r2SCAN+rVV10 predicts that the reaction Si-O + HBr → Si-Br + H-O of one molecule with one Si-O bond in amorphous-phase Hf2Si2O5N2 (at one 1.68 Å bond picked as typical, with the attacked Si bonded to 2 O and 2 N, and the leaving O to 1 Si and 2 Hf at angles of 92° and 127° to the bond, in the product) (remark: a learned potential made the glass; other bonds change too; the molecule falls apart with no barrier; the attacked bond doesn't fully break) has a Bader charge of the attacked Si of 3.08 e, a Bader charge of the leaving O of -1.43 e, a Bader charge of the molecule's Br of -0.65 e and a Bader charge of the transferred H of 0.64 e.
rev-vdW-DF2 gives Pt(CH2CHCH2)2 adsorbate on the Si-terminated (011) surface of PtSi (axis setting b < a < c) precovered with 5.7 I atoms per nm² (1.58 nm² cell) (remark: a rough estimate, and no saddle) an energy to press the molecule through the layer, relative to the gas of 0.99 eV.
rev-vdW-DF2 gives gaseous C16H36N2O2Sb2 (SMILES CC(C)(C)[O][Sb]12=[Sb]([O]C(C)(C)C)([N]1C(C)(C)C)[N]2C(C)(C)C) (from the crystal with space group P21/c, 2 formula units per primitive cell) a dipole moment of 0.00 D, a lowest harmonic wavenumber of 18 cm-1, a mean Sb-O bond length of 2.024 Å, a mean Sb-N bond length of 2.054 Å and a mean Sb-Sb bond length of 3.182 Å.
RPBE on rescaled r2SCAN geometries gives a free-standing 0.29 nm thick (110) film of Ta2Si [I4/mcm] (3 atomic layers, both faces Ta-terminated and cut 0.75 Å above the next Si layer) (remark: the relaxation wasn't fully converged; functionals differ widely on its moments; another spin state competes) a density of states at the Fermi level of 1.19 states/(eV atom).